Simulation summary

r²SCAN predicts that a silicon-site vacancy (V_Si) in alpha-quartz SiO2 (space group No. 154) (net spin 0 μB at charge 0 and 1 μB at charge -1, in a metastable form at charge -1) (remark: one charge is never the lowest (negative U)) has a ΔQ (0/-1) of 7.43 amu^½ Å and a largest atomic displacement between the 0 and -1 charge states of 1.25 Å. HSE predicts that the vacancy–vacancy complex (V_Ga–V_N) in gallium nitride GaN (net spin 1 μB at charge +1 and 0 μB at charge 0) has a ΔQ (+1/0) of 1.75 amu^½ Å and a largest atomic displacement between the +1 and 0 charge states of 0.11 Å.